## gallium zinc oxide (amorphous, 2 Ga per 1 Zn), H atom (of a hydroxyl; nearest O at 0.987 and 1.74 Å; its O has Ga at 1.84 Å (which has 4 O), Zn at 1.89 Å (4 O)) at interstitial H (charge +1; as a hydroxyl; nearest metals Zn at 2.4 Å, Ga at 2.5 Å, Ga at 2.8 Å, Ga at 2.8 Å and Ga at 2.9 Å)
r2SCAN meta-GGA results
remark: such values missed their lab check, which had only other elements; a learned potential made the glass; includes a lasting rearrangement of the glass
quadrupole coupling C_Q of ²H: 0.223 MHz
field-gradient asymmetry η: 0.11

## gallium zinc oxide (amorphous, 1 Ga per 2 Zn), H atom (of a hydroxyl; nearest O at 0.979 and 1.89 Å; its O has Zn at 2.04 Å (which has 4 O), Zn at 2.05 Å (4 O), Zn at 2.12 Å (4 O)) at interstitial H (charge +1; as a hydroxyl; nearest metals Zn at 2.3 Å, Zn at 2.4 Å, Ga at 2.5 Å, Zn at 2.5 Å and Zn at 2.5 Å)
r2SCAN meta-GGA results
remark: such values missed their lab check, which had only other elements; a learned potential made the glass
quadrupole coupling C_Q of ²H: 0.250 MHz
field-gradient asymmetry η: 0.07

## indium gallium oxide (amorphous, 3 In per 1 Ga), H atom (of a hydroxyl; nearest O at 0.969 and 2.19 Å; its O has Ga at 2.24 Å (which has 6 O), In at 2.26 Å (5 O), In at 2.28 Å (6 O)) at interstitial H (charge -1; as a hydroxyl; nearest metals Ga at 2.4 Å, In at 2.6 Å, In at 2.7 Å, In at 2.8 Å and In at 2.9 Å)
HSE06 on r2SCAN geometries results
remark: such values missed their lab check, which had only other elements; a learned potential made the glass; metals trap two of the electrons, and in HSE06 such forms are almost never as stable as charge +1; includes a lasting rearrangement of the glass
quadrupole coupling C_Q of ²H: 0.288 MHz
field-gradient asymmetry η: 0.03

## indium zinc oxide (amorphous, 1 In per 1 Zn), H atom (neighbours Zn at 1.60 Å (which has 3 O), In at 2.02 Å (5 O); nearest O at 2.38 and 2.69 Å) at interstitial H (charge -1; as H on metal; nearest metals Zn at 1.6 Å, In at 2.0 Å, Zn at 2.4 Å, Zn at 2.7 Å and Zn at 3.1 Å)
r2SCAN meta-GGA results
remark: such values missed their lab check, which had only other elements; a learned potential made the glass; usually not the lowest form at this charge; includes a lasting rearrangement of the glass
quadrupole coupling C_Q of ²H: 0.058 MHz
field-gradient asymmetry η: 0.26

## indium gallium oxide (amorphous, 1 In per 2 Ga), H atom (neighbours Ga at 1.59 Å (which has 3 O), Ga at 2.00 Å (4 O); nearest O at 2.52 and 2.55 Å) at an O vacancy holding one H (charge -1; as H on metal; the missing O was bonded to 3 Ga; nearest metals Ga at 1.6 Å, Ga at 2.1 Å, Ga at 2.9 Å, In at 3.1 Å and In at 3.4 Å)
r2SCAN meta-GGA results
remark: such values missed their lab check, which had only other elements; a learned potential made the glass; metals trap two of the electrons, and in HSE06 such forms are almost never as stable as charge +1; includes a lasting rearrangement of the glass
quadrupole coupling C_Q of ²H: 0.084 MHz
field-gradient asymmetry η: 0.11

## a-InGaZnO (In:Ga:Zn = 2:3:1), H atom (of a hydroxyl; nearest O at 0.978 and 2.13 Å; its O has In at 2.23 Å (which has 4 O), In at 2.28 Å (6 O), In at 2.40 Å (6 O)) at an O vacancy holding two H (charge +2; as one H on metal and a hydroxyl; the missing O was bonded to 2 In and 1 Ga; nearest metals Ga at 1.8 Å, In at 2.1 Å, In at 2.5 Å, Ga at 2.9 Å and Zn at 3.1 Å)
LAK on r2SCAN geometries results
remark: such values missed their lab check, which had only other elements; a learned potential made the glass
quadrupole coupling C_Q of ²H: 0.260 MHz
field-gradient asymmetry η: 0.05

## gallium zinc oxide (amorphous, 5 Ga per 1 Zn), H atom (of a hydroxyl; nearest O at 0.970 and 2.35 Å; its O has Ga at 2.01 Å (which has 4 O), Ga at 2.01 Å (3 O)) at interstitial H (charge -1; as a hydroxyl; nearest metals Ga at 2.4 Å, Ga at 2.5 Å, Ga at 2.6 Å, Ga at 3.1 Å and Ga at 3.2 Å)
LAK on r2SCAN geometries results
remark: such values missed their lab check, which had only other elements; a learned potential made the glass; metals trap two of the electrons; includes a lasting rearrangement of the glass
quadrupole coupling C_Q of ²H: 0.290 MHz
field-gradient asymmetry η: 0.04

## indium zinc oxide (amorphous, 2 In per 1 Zn), H atom (of a hydroxyl; nearest O at 1.000 and 2.70 Å; its O has Zn at 2.03 Å (which has 4 O), In at 2.17 Å (6 O), In at 2.40 Å (6 O); H at 1.49 Å) at two interstitial H from a split H2 (charge 0; as one H on metal and a hydroxyl; the metals nearest to either H are Zn at 1.6 Å, Zn at 2.4 Å, In at 2.5 Å, Zn at 2.6 Å and In at 2.7 Å)
r2SCAN meta-GGA results
remark: such values missed their lab check, which had only other elements; a learned potential made the glass
quadrupole coupling C_Q of ²H: 0.203 MHz
field-gradient asymmetry η: 0.04

## indium zinc oxide (amorphous, 5 In per 1 Zn), H atom (of a hydroxyl; nearest O at 0.984 and 1.82 Å; its O has In at 2.19 Å (which has 5 O), In at 2.22 Å (6 O), In at 2.44 Å (6 O)) at interstitial H (charge -1; as a hydroxyl; nearest metals In at 2.5 Å, In at 2.6 Å, In at 2.6 Å, In at 2.8 Å and In at 2.9 Å)
HSE06 on r2SCAN geometries results
remark: such values missed their lab check, which had only other elements; a learned potential made the glass; it may ionize in a larger cell; metals trap two of the electrons, and in HSE06 such forms are almost never as stable as charge +1
quadrupole coupling C_Q of ²H: 0.241 MHz
field-gradient asymmetry η: 0.07

## indium gallium oxide (amorphous, 2 In per 1 Ga), H atom (of a hydroxyl; nearest O at 0.986 and 2.37 Å; its O has In at 2.09 Å (which has 6 O), In at 2.32 Å (6 O), In at 2.39 Å (7 O)) at interstitial H (charge -1; as a hydroxyl; nearest metals In at 2.1 Å, In at 2.4 Å, In at 2.4 Å, In at 2.7 Å and In at 2.8 Å)
LAK on r2SCAN geometries results
remark: such values missed their lab check, which had only other elements; a learned potential made the glass; the structure isn't a minimum in HSE06; it may ionize in a larger cell; metals trap two of the electrons, and in HSE06 such forms are almost never as stable as charge +1
quadrupole coupling C_Q of ²H: 0.234 MHz
field-gradient asymmetry η: 0.09

## a-InGaZnO (In:Ga:Zn = 3:1:1), H atom (neighbours Zn at 1.57 Å (which has 4 O), In at 1.98 Å (5 O); nearest O at 2.42 and 2.63 Å) at interstitial H (charge -1; as H on metal; nearest metals Zn at 1.6 Å, In at 2.0 Å, In at 2.7 Å, Ga at 3.1 Å and In at 3.4 Å)
r2SCAN meta-GGA results
remark: such values missed their lab check, which had only other elements; a learned potential made the glass; usually not the lowest form at this charge
quadrupole coupling C_Q of ²H: 0.069 MHz
field-gradient asymmetry η: 0.43

## gallium zinc oxide (amorphous, 1 Ga per 1 Zn), H atom (neighbours Zn at 1.72 Å (which has 3 O), Zn at 1.83 Å (3 O), Ga at 2.08 Å (4 O); nearest O at 2.46 and 2.65 Å) at an O vacancy holding one H (charge +1; as H on metal; the missing O was bonded to 1 Ga and 3 Zn; nearest metals Zn at 1.9 Å, Zn at 1.9 Å, Ga at 2.0 Å, Zn at 2.4 Å and Zn at 3.7 Å)
HSE06 on r2SCAN geometries results
remark: such values missed their lab check, which had only other elements; a learned potential made the glass
quadrupole coupling C_Q of ²H: 0.054 MHz
field-gradient asymmetry η: 0.43

## indium zinc oxide (amorphous, 1 In per 2 Zn), H atom (neighbours Zn at 1.66 Å (which has 3 O), In at 2.06 Å (5 O); nearest O at 2.65 and 2.75 Å) at an O vacancy holding one H (charge -1; as H on metal; the missing O was bonded to 2 In and 2 Zn; nearest metals Zn at 1.9 Å, In at 2.1 Å, Zn at 2.4 Å, In at 2.5 Å and Zn at 2.9 Å)
LAK on r2SCAN geometries results
remark: such values missed their lab check, which had only other elements; a learned potential made the glass; it may ionize in a larger cell; metals trap two of the electrons, and in HSE06 such forms are almost never as stable as charge +1; includes a lasting rearrangement of the glass
quadrupole coupling C_Q of ²H: 0.047 MHz
field-gradient asymmetry η: 0.40

## indium gallium oxide (amorphous, 1 In per 1 Ga), H atom (neighbours Ga at 1.66 Å (which has 4 O), In at 2.28 Å (5 O); nearest O at 2.55 and 2.75 Å) at an O vacancy holding one H (charge +1; as H on metal; the missing O was bonded to 2 In and 1 Ga; nearest metals Ga at 1.7 Å, In at 2.2 Å, In at 2.3 Å, In at 3.6 Å and In at 3.7 Å)
LAK on r2SCAN geometries results
remark: such values missed their lab check, which had only other elements; a learned potential made the glass
quadrupole coupling C_Q of ²H: 0.056 MHz
field-gradient asymmetry η: 0.16

## a-InGaZnO (In:Ga:Zn = 1:4:1), H atom (of a hydroxyl; nearest O at 0.989 and 1.92 Å; its O has Ga at 2.08 Å (which has 5 O), In at 2.18 Å (5 O), In at 2.38 Å (6 O)) at interstitial H (charge +1; as a hydroxyl; nearest metals Ga at 2.4 Å, Zn at 2.5 Å, In at 2.6 Å, In at 2.8 Å and Zn at 3.4 Å)
HSE06 on r2SCAN geometries results
remark: such values missed their lab check, which had only other elements; a learned potential made the glass
quadrupole coupling C_Q of ²H: 0.227 MHz
field-gradient asymmetry η: 0.04